[transition-state theory on r2SCAN+rVV10 with rev-vdW-DF2's prefactor] isolated Ag atom adsorbed on the bare Ta termination of θ-TaN(0001) (remark: this method missed its lab check on barriers; the slab's magnetism may be an artefact): rate per path of hopping in the easiest direction (25 °C) = 3.8e+09 s⁻¹, rate per path of hopping in the easiest direction (100 °C) = 1.3e+10 s⁻¹, rate per path of hopping in the easiest direction (250 °C) = 4.9e+10 s⁻¹
[ωB97X-D3(BJ)] gaseous AlCl(OH), name: chloro(hydroxo)aluminium: Hirshfeld charge on the Al atom = 0.45 e, Hirshfeld charge on the Cl atom = -0.22 e, Hirshfeld charge on the hydroxo ligand = -0.23 e, Hirshfeld spin population on the Al atom = 0.81, Hirshfeld spin population on the Cl atom = 0.10, Hirshfeld spin population on the hydroxo ligand = 0.09
[r²SCAN] O vacancy near where Al2O3 meets the cation-terminated (001) face of In0.5Ga0.5As, 2.0 Å into the amorphous Al2O3 from interface 1, the upper cation-terminated (001) face of In0.5Ga0.5As against Al2O3, total charge +1, reaction: H in the O vacancy → the vacancy + H on a nearby anion (remark: one path at one site in one model; the reactants have a lower arrangement; not checked against measurements): forward barrier = 0.69 eV
[LDA] Ca/Hf co-substituted wurtzite AlN with cation-site fractions of 16.7% Ca and 16.7% Hf, (0001) film, ε_xx = ε_yy = +2%, single SQS cell (Al32Ca8Hf8N48) (remark: not checked against measurements): static permittivity perpendicular to c (at fixed strain) = 10.36, static permittivity along c (at fixed strain) = 13.79